Simulation summary

Crystal; Symmetry; Case; Functional; Remark; Result
intermetallic FeCo3Ni3; P63/m, hexagonal; (10-10) surface plane, 11.3 Å film; EAM (force field); -; specific surface energy 2.16 J m⁻²
intermetallic CrAg7; Fm-3m, cubic; -; PBEsol+DMFT; -; "largest screened d-shell local moment in the paramagnetic phase 4.627 μ_B; largest equal-time local magnetic moment of any d shell 4.670 μ_B"
intermetallic Nb2IrPd; P4/mmm, tetragonal; -; PBEsol; -; elastic-constant Debye temperature T_D 377.6 K
intermetallic MnPd4; I4/m, tetragonal; -; HSE06; not the ground state; "density of states within about 0.2 eV of the Fermi energy 0.390 states/eV per atom; electron spin polarization in an energy window around E_F -55.68 %; largest atomic spin magnetic moment 4.457 μ_B"
hafnium zirconium titanium selenide (Hf2ZrTiSe8); P1, triclinic; -; HSE06+D3(BJ); -; "computed largest energy gap near the Fermi level 0.735 eV; computed energy gap between occupied and unoccupied states 0.735 eV"
barium thorium sulfide (Ba2ThS6); P42/nmc, tetragonal; (1 0 0) surface plane, 8.2 Å film; HSE06; -; ionization potential (IP) 4.79 eV
Ba2Ta5O9; P4/mmm; -; PBEsol; -; density of states within about 0.4 eV of the Fermi energy 0.158 states/eV per atom
LiLa2FeO6; R-3; Cu substituting for Fe, 1 in 4; PBEsol; not the ground state; "total magnetic moment per cell 9 μ_B; largest atomic spin magnetic moment 2.225 μ_B"